With r2SCAN+rVV10, we obtain for CsSn2Br5 [I4/mcm] a net spin moment of 0.00 μB per atom.
With DFT (r2SCAN), we obtain for monoclinic ScTiNiSi2 [C2/m] a net spin moment of 0.00 μB per atom.
With r2SCAN+rVV10, we obtain for monoclinic Li3BiZn2O6 [C2/m] a net spin moment of 0.00 μB per atom.
Calculations on monoclinic CaZnMoO5 [C2/m] with DFT (r2SCAN) yield a net spin moment of 0.00 μB per atom.
With DFT (r2SCAN), we obtain for tetragonal Na3Mg2Nb9Ru2 [P4/mmm] a net spin moment of 0.00 μB per atom.
Calculations on SrAgSeF [P4/nmm] with r2SCAN+rVV10 yield a net spin moment of 0.00 μB per atom.
With DFT-PBEsol, we obtain for monoclinic Hf2Zr3TaC3N3 [P2/m] a net spin moment of 0.00 μB per atom.
Calculations on Cs2Cu2ThS4 [Pnnm] with hybrid DFT (HSE06) yield a net spin moment of 0.00 μB per atom.